First-principles data

r²SCAN predicts that tetragonal Y₂Pt₄InAl₃ [P4̄m2] has an electron occupation of the 5p subshell per indium atom of 2.3, an occupied In 5p band center relative to the Fermi level of -3.61 eV, an electron occupation of the 3p subshell per aluminum atom of 2.2 and an occupied Al 3p band center relative to the Fermi level of -3.54 eV. r2SCAN+U predicts that MnCrTiO6 [P42nm] has an electron occupation of the 3d subshell per manganese atom of 4.7, a VBM-referenced center of mass of the occupied Mn 3d partial DOS of -4.63 eV, an electron occupation of the 3d subshell per chromium atom of 3.9, a VBM-referenced center of mass of the occupied Cr 3d partial DOS of -3.37 eV, an electron occupation of the 3d subshell per titanium atom of 1.8 and a VBM-referenced center of mass of the occupied Ti 3d partial DOS of -4.03 eV. r2SCAN+rVV10 gives monoclinic SrOs₂O₈ [C2/m] an electron occupation of the 5d subshell per osmium atom of 4.8, an occupied Os 5d band center relative to the Fermi level of -7.75 eV, an electron occupation of the 2p subshell per oxygen atom of 4.7 and an occupied O 2p band center relative to the Fermi level of -5.26 eV. r²SCAN gives Ca2IrSi3 [Fmmm] an electron occupation of the 5d subshell per iridium atom of 8.4, an occupied Ir 5d band center relative to the Fermi level of -2.49 eV, an electron occupation of the 3p subshell per silicon atom of 3.2 and an occupied Si 3p band center relative to the Fermi level of -3.06 eV. r²SCAN predicts that LaSF [P-6m2] has an electron occupation of the 5d subshell per lanthanum atom of 1.4, a VBM-referenced center of mass of the occupied La 5d partial DOS of -3.27 eV, an electron occupation of the 4f subshell per lanthanum atom of 0.2, a VBM-referenced center of mass of the occupied La 4f partial DOS of -2.43 eV, an electron occupation of the 3p subshell per sulfur atom of 4.7 and a VBM-referenced center of mass of the occupied S 3p partial DOS of -1.08 eV. r²SCAN predicts that LaAgZnGa2 [I-4m2] has an electron occupation of the 3d subshell per zinc atom of 9.9, an occupied Zn 3d band center relative to the Fermi level of -7.33 eV, an electron occupation of the 4s subshell per gallium atom of 1.2, an occupied Ga 4s band center relative to the Fermi level of -6.54 eV, an electron occupation of the 4p subshell per gallium atom of 2.6 and an occupied Ga 4p band center relative to the Fermi level of -2.42 eV. r²SCAN predicts that Mn3Ga [I4/mmm] has an electron occupation of the 3d subshell per manganese atom of 5.6, an occupied Mn 3d band center relative to the Fermi level of -3.31 eV, an electron occupation of the 4s subshell per gallium atom of 1.4, an occupied Ga 4s band center relative to the Fermi level of -7.30 eV, an electron occupation of the 4p subshell per gallium atom of 3.1 and an occupied Ga 4p band center relative to the Fermi level of -3.33 eV. r2SCAN+rVV10 gives orthorhombic Y(HSeO₃)(SeO₃)·2H₂O [P2₁2₁2₁] an electron occupation of the 2p subshell per oxygen atom of 4.9 and a VBM-referenced center of mass of the occupied O 2p partial DOS of -2.59 eV. r2SCAN+rVV10 gives monoclinic Ba₃Ce₂UP₆ [C2/m] an electron occupation of the 5f subshell per uranium atom of 2.7, an occupied U 5f band center relative to the Fermi level of -0.94 eV, an electron occupation of the 3p subshell per phosphorus atom of 4.1 and an occupied P 3p band center relative to the Fermi level of -1.70 eV. r²SCAN gives Ni8InSn2 [Immm] an electron occupation of the 5s subshell per tin atom of 1.5, an occupied Sn 5s band center relative to the Fermi level of -8.26 eV, an electron occupation of the 5p subshell per tin atom of 2.9 and an occupied Sn 5p band center relative to the Fermi level of -3.96 eV. r2SCAN+rVV10 gives trigonal EuGe₃I₈ [P3m1] an electron occupation of the 5p subshell per iodine atom of 5.1 and a VBM-referenced center of mass of the occupied I 5p partial DOS of -3.77 eV. r²SCAN predicts that orthorhombic La₄Ni₂C₅ [Pmm2] has an electron occupation of the 2p subshell per carbon atom of 3.1 and an occupied C 2p band center relative to the Fermi level of -4.15 eV.